{"formula": "AlTiAu2", "sg": "P4/mmm", "xc": "DFT-r2SCAN", "density of states within about 0.2 eV of the Fermi energy [states/eV per atom]": 0.472, "spin polarization P close to the Fermi level [%]": 17.96, "max. atomic spin moment ms [μB]": 0.957, "direction-averaged Drude plasma frequency [eV]": 5.900, "ab-plane unscreened plasma frequency [eV]": 6.295, "intraband plasma frequency ωp (E ∥ c) [eV]": 5.017}
{"formula": "Nb2SSe3", "sg": "P3m1", "xc": "r2SCAN+D3(BJ)", "density of states within about 0.2 eV of the Fermi energy [states/eV per atom]": 0.910}
{"formula": "rhombohedral vanadium sesquioxide", "case": "biaxially strained by -3.6% in the (10-10) plane", "lab value": "unstrained V2O3 (R-3c): ordered moment = 1.2 μB (for V)", "xc": "DFT (LDA)", "density of states within about 0.2 eV of the Fermi energy [states/eV per atom]": 0.770, "spin polarization P close to the Fermi level [%]": 53.76, "max. atomic spin moment ms [μB]": 1.268}
{"formula": "Ti3TaN", "sg": "Pm-3m", "xc": "SCAN", "density of states within about 0.2 eV of the Fermi energy [states/eV per atom]": 0.532}
{"formula": "Ti4Si3Ge", "sg": "Cmmm", "xc": "r2SCAN+SOC", "density of states within about 0.2 eV of the Fermi energy [states/eV per atom]": 0.506}
{"formula": "InAu5Sb", "sg": "P4/mmm", "xc": "DFT-HSE06", "density of states within about 0.2 eV of the Fermi energy [states/eV per atom]": 0.315}
{"formula": "RhPdSrGe2", "sg": "I-4m2", "xc": "LAK", "density of states within about 0.2 eV of the Fermi energy [states/eV per atom]": 0.639}
{"formula": "ditantalum silicide", "sg": "P-3m1", "xc": "DFT (LDA)", "density of states within about 0.2 eV of the Fermi energy [states/eV per atom]": 0.430, "average Fermi velocity [10⁵ m/s]": 5.044}
{"formula": "Pt2Pb3Se2Te3", "sg": "R3m", "xc": "DFT-PBEsol", "density of states within about 0.2 eV of the Fermi energy [states/eV per atom]": 0.427}
{"formula": "PdSnTe2", "sg": "R-3m", "xc": "WC", "density of states within about 0.2 eV of the Fermi energy [states/eV per atom]": 0.558, "average Fermi velocity [10⁵ m/s]": 8.248}
{"formula": "BiNiHf", "sg": "F-43m", "case": "biaxially strained by +1.5% in the (110) plane", "xc": "WC", "density of states within about 0.2 eV of the Fermi energy [states/eV per atom]": 0.608, "average Fermi velocity [10⁵ m/s]": 4.651}
{"formula": "VFeCoSn", "sg": "F-43m", "xc": "DFT-PBEsol", "density of states within about 0.2 eV of the Fermi energy [states/eV per atom]": 0.578, "average Fermi velocity [10⁵ m/s]": 1.803, "spin polarization P close to the Fermi level [%]": 79.78, "G_VRH [GPa]": 62.47, "Hill-averaged Young's modulus [GPa]": 170.1, "single-crystal elastic constant C11 [GPa]": 259.6}
{"formula": "ZrTiPd", "sg": "P4/nmm", "case": "-1.6% biaxial strain in the (001) plane", "xc": "rev-vdW-DF2", "density of states within about 0.2 eV of the Fermi energy [states/eV per atom]": 0.950, "elastic strain energy [meV per atom]": 2.398, "average in-plane stress (tensile positive) [GPa]": -0.711}
{"formula": "Al3RhIr2Zr3", "sg": "P-62m", "xc": "DFT-HSE06", "density of states within about 0.2 eV of the Fermi energy [states/eV per atom]": 0.419}
{"formula": "Mn2Ge", "sg": "P63/mmc", "case": "+1% biaxial strain parallel to (0001), zero out-of-plane strain", "xc": "DFT-r2SCAN", "density of states within about 0.2 eV of the Fermi energy [states/eV per atom]": 0.555, "spin polarization P close to the Fermi level [%]": -32.16, "max. atomic spin moment ms [μB]": 3.511, "elastic strain energy [meV per atom]": 2.249, "average in-plane stress (tensile positive) [GPa]": 2.586}
{"formula": "CaCrMnP2", "sg": "I-4m2", "case": "+1.5% biaxial strain in the (100) plane", "xc": "BLYP", "density of states within about 0.2 eV of the Fermi energy [states/eV per atom]": 0.585, "spin polarization P close to the Fermi level [%]": -6.90, "max. atomic spin moment ms [μB]": 1.663}